Computed values

## interstitial molecular N2 in amorphous In-Ga-Zn-O with In:Ga:Zn of 1:1:2, at a void-edge site hosting molecular N2 at q = 0, neither N coordinated to a metal, EF = EC, N2 gas reference
HISS results
remark: a learned potential made the glass; not checked against measurements; without dispersion; one site in one model
formation energy (charge 0): 0.87 eV

## Mo((CH3)3CN) adsorbed on Si-terminated hexagonal MoSi2(10-11)
rev-vdW-DF2 results
remark: this method missed its lab check
formation energy (against Mo(s), CH4(g), NH3(g) and H2(g)): 2.25 eV

## CCCH(O)O(ads) on Mo(321)
RPBE//rev-vdW-DF2 results
remark: the same calculation in rev-vdW-DF2 missed its lab check
formation energy (against CH4(g), H2O(g) and H2(g)): 3.57 eV

## near-interface H interstitial in the m-HfO2(001)/a-SiO2 stack, 3.2 Å into the amorphous SiO2 from interface 2, bonded to 1 O at charge +1, bonded to 1 Si at charge -1, Fermi level at the VBM of monoclinic HfO2, against H2 molecules
HSE results
remark: one site in one model; its depth differs with its charge; not checked against measurements
formation energy (charge +1): -3.69 eV
formation energy (charge -1): 5.68 eV

## SiIN(CH3)2 adsorbed on the Si-terminated Mo3Si(110) surface
r²SCAN+rVV10//rev-vdW-DF2 results
remark: the same calculation in rev-vdW-DF2 missed its lab check
formation energy (against CH4(g), NH3(g), SiH4(g), HI(g) and H2(g)): -0.72 eV

## an interstitial N2 molecule in amorphous In-Ga oxide (In:Ga = 1:2), at a site beside a void where it rests at charge 0 as an N2 molecule, with N bonded to no metal, and N bonded to no metal, Fermi level at the conduction band minimum, against N2 gas
r²SCAN results
remark: a learned potential made the glass; not checked against measurements; without dispersion; one site in one model; includes a lasting rearrangement of the glass
formation energy (charge 0): 1.70 eV

## interstitial O in amorphous In-Ga oxide (In:Ga = 3:1), at a site where it rests at charge 0 as a peroxide ion, with O bonded to In at 2.23 Å, In at 2.24 Å, and O bonded to In at 2.07 Å, In at 2.17 Å, Fermi level at the conduction band minimum, against ½O2
DD-PBE0 results
remark: a learned potential made the glass; not checked against measurements, and a related check on crystals missed; one site in one model
formation energy (charge 0): 0.84 eV
formation energy (charge -2): -1.16 eV

## CH3C(CH)OH(ads) on Ir(211)
r²SCAN+rVV10//rev-vdW-DF2 results
remark: the same calculation in rev-vdW-DF2 missed its lab check
formation energy (against CH4(g), H2O(g) and H2(g)): 1.78 eV

## O-O dimer formed by self-trapped holes (peroxide, defect charge +2) in a-InGaZnO4, on atoms within a few Å of an O site at the VBM, initially bonded to Ga (1.79 Å), Zn (1.90 Å) and Zn (2.05 Å), EF at the CBM, relative to the pristine film
HSE results
remark: a learned potential made the glass; not checked against measurements, and a related check on crystals missed; one site in one model
formation energy (charge +2): 3.20 eV

## Al(N(CH3)2)(acac) adsorbed on Al/Ni-terminated NiAl(110), acac: acetylacetonate
optB88-vdW//rev-vdW-DF2 results
remark: the same calculation in rev-vdW-DF2 missed its lab check
formation energy (against Al(s), CH4(g), H2O(g), NH3(g) and H2(g)): 2.66 eV

## F on O's site in amorphous In-Ga-Zn oxide (In:Ga:Zn = 3:2:1), at an O site originally bonded to Ga at 1.88 Å, Ga at 1.89 Å, In at 2.25 Å, In at 2.29 Å, Fermi level at the conduction band minimum, against ½F2 and ½O2
HISS results
remark: a learned potential made the glass; not checked against measurements; one site in one model; includes a lasting rearrangement of the glass
formation energy (charge -1): 0.64 eV

## MoONCl2* on the Mo/N-terminated β-Mo2N(001) surface
optB88-vdW//rev-vdW-DF2 results
remark: the same calculation in rev-vdW-DF2 missed its lab check
formation energy (against Mo(s), HCl(g), NH3(g), H2O(g) and H2(g)): -4.98 eV

## CH3C(N)NC(CH)O adsorbed on Cu(111)
r²SCAN+rVV10//rev-vdW-DF2 results
remark: the same calculation in rev-vdW-DF2 missed its lab check
formation energy (against CH4(g), H2O(g), NH3(g) and H2(g)): 7.33 eV

## an interstitial O2 molecule in amorphous In-Zn oxide (In:Zn = 2:1), at a site beside a void where it rests at charge 0 as a triplet O2 molecule, with O bonded to no metal, and O bonded to no metal, Fermi level at the conduction band minimum, against O2 gas
HISS results
remark: a learned potential made the glass; not checked against measurements, and a related check on crystals missed; without dispersion; one site in one model
formation energy (charge 0): 0.97 eV
formation energy (charge -1): -0.16 eV
formation energy (charge -2): -1.09 eV

## Ru(10-11) slab with adsorbed cyclo[C(CH(CH3)2)CH2CH2CH(CH3)CH2CH2]
RPBE//rev-vdW-DF2 results
remark: the same calculation in rev-vdW-DF2 missed its lab check
formation energy (against CH4(g) and H2(g)): 9.40 eV

## N on O's site in amorphous In-Ga-Zn oxide (In:Ga:Zn = 2:3:1), at an O site originally bonded to Ga at 1.87 Å, Ga at 2.04 Å, In at 2.26 Å, In at 2.41 Å, Fermi level at the conduction band minimum, against ½N2 and ½O2
HSE06 (relaxed in HSE06) results
remark: a learned potential made the glass; not checked against measurements, and a related check on crystals missed; one site in one model; may include the glass's own relaxation
formation energy (charge +1): 6.04 eV
formation energy (charge 0): 4.76 eV
formation energy (charge -1): 3.49 eV

## interstitial N2 molecule in a-GaZnO with Ga:Zn = 1:5, EF = EC, N2 gas reference, site bordering a void, molecular N2 for q = 0, one N without metal bonds, the other with N–Zn bond length 2.39 Å
HSE results
remark: a learned potential made the glass; not checked against measurements; without dispersion; one site in one model
formation energy (charge 0): 0.73 eV

## acetylacetonate species PtO(acac) adsorbed on the (111) face of platinum, acac: acetylacetonate
RPBE//rev-vdW-DF2 results
remark: the same calculation in rev-vdW-DF2 missed its lab check
formation energy (against Pt(s), CH4(g), H2O(g) and H2(g)): 9.11 eV

## CH2N(C)CHC adsorbed on Ni-terminated δ-Ni2Si(100) (axes b < a < c)
RPBE//rev-vdW-DF2 results
remark: the same calculation in rev-vdW-DF2 missed its lab check
formation energy (against CH4(g), NH3(g) and H2(g)): 8.70 eV

## CH3C(CH2)N adsorbed on Si-terminated NiSi2(111)
rev-vdW-DF2 results
remark: this method missed its lab check
formation energy (against CH4(g), NH3(g) and H2(g)): 2.53 eV

## V_O near the a-HfO2/a-InGa3Zn2O8 interface, layer: amorphous InGa3Zn2O8, distance from interface 2: 0.7 Å, bonded atoms: 1 Ga + 1 Hf + 1 Zn, Fermi level: VBM of a-InGa3Zn2O8, reference: O2 molecules
HSE results
remark: one site in one model; not converged with the cell's size; a lower structure may be missing; not checked against measurements
formation energy (charge +2): -1.93 eV

## ring-closed CCHCHCHCHCH adsorbed on the aluminum-terminated (110) face of Al3Ti
r²SCAN+rVV10//rev-vdW-DF2 results
remark: the same calculation in rev-vdW-DF2 missed its lab check
formation energy (against CH4(g) and H2(g)): 7.37 eV

## an N vacancy near the interface of Si2N2O on Si(001), 0.4 Å into the Si from interface 2, at a site bonded to 3 Si, Fermi level at the VBM of Si, against N2 molecules
r²SCAN results
remark: one site in one model; not checked against measurements
formation energy (charge +1): 1.64 eV
formation energy (charge 0): 2.66 eV
formation energy (charge -1): 3.46 eV

## CH3NC(CH2)NCH3 adsorbed on the Si-terminated CoSi2(111) surface
optB88-vdW//rev-vdW-DF2 results
remark: the same calculation in rev-vdW-DF2 missed its lab check
formation energy (against CH4(g), NH3(g) and H2(g)): 3.50 eV

## F on O's site in amorphous In-Ga-Zn oxide (In:Ga:Zn = 1:3:2), at an O site originally bonded to Ga at 1.84 Å, Ga at 1.85 Å, Zn at 1.99 Å, Fermi level at the conduction band minimum, against ½F2 and ½O2
HSE06 (relaxed in HSE06) results
remark: a learned potential made the glass; not checked against measurements; one site in one model; the ion has left its site, so it's more like an interstitial near a neutral vacancy
formation energy (charge -1): 0.40 eV

## F interstitial in an amorphous Ga-Zn mixed oxide (Ga:Zn = 5:1 by moles of metal), site where it relaxes to a fluoride ion in charge state -1, F coordinated to two Ga atoms at 1.93 and 1.93 Å, EF at the CBM, relative to ½F2
HISS results
remark: a learned potential made the glass; not checked against measurements; one site in one model
formation energy (charge -1): -4.05 eV

## interstitial hydrogen near the SiO2/Si(001) heterointerface, 7.1 Å into the Si from interface 1, bonded to 2 Si at charge +1, bonded to 1 Si at charge -1, Fermi level at the VBM of Si, against H2 molecules
HSE results
remark: one site in one model; not checked against measurements
formation energy (charge +1): 0.86 eV
formation energy (charge 0): 1.78 eV

## F on O's site in amorphous In-Ga-Zn oxide (In:Ga:Zn = 2:2:1), at an O site originally bonded to In at 2.05 Å, In at 2.13 Å, In at 2.16 Å, Fermi level at the conduction band minimum, against ½F2 and ½O2
HISS results
remark: a learned potential made the glass; not checked against measurements; one site in one model
formation energy (charge +1): -0.56 eV
formation energy (charge -1): -0.57 eV

## an interstitial O2 molecule in amorphous In-Zn oxide (In:Zn = 5:1), at a site beside a void where it rests at charge 0 as a triplet O2 molecule, with O bonded to In at 2.65 Å, and O bonded to In at 2.54 Å, Fermi level at the conduction band minimum, against O2 gas
HSE results
remark: a learned potential made the glass; not checked against measurements, and a related check on crystals missed; without dispersion; one site in one model
formation energy (charge 0): 1.10 eV
formation energy (charge -1): 0.35 eV
formation energy (charge -2): 0.69 eV

## Cl on O's site in amorphous In-Zn oxide (In:Zn = 1:2), at an O site originally bonded to Zn at 1.96 Å, Zn at 2.03 Å, In at 2.06 Å, In at 2.46 Å, Fermi level at the conduction band minimum, against ½Cl2 and ½O2
HSE results
remark: a learned potential made the glass; not checked against measurements; one site in one model; the ion has left its site, so it's more like an interstitial near a neutral vacancy
formation energy (charge -1): 2.02 eV

## Al(N(CH3)2)Cp adsorbed on Al-terminated Al3Ta(110)
r²SCAN+rVV10//rev-vdW-DF2 results
remark: the same calculation in rev-vdW-DF2 missed its lab check
formation energy (against Al(s), CH4(g), NH3(g) and H2(g)): 6.38 eV

## Al(acac) adsorbed on Al/Sc-terminated Al3Sc(111), acac: acetylacetonate
r²SCAN+rVV10//rev-vdW-DF2 results
remark: the same calculation in rev-vdW-DF2 missed its lab check
formation energy (against Al(s), CH4(g), H2O(g) and H2(g)): 3.65 eV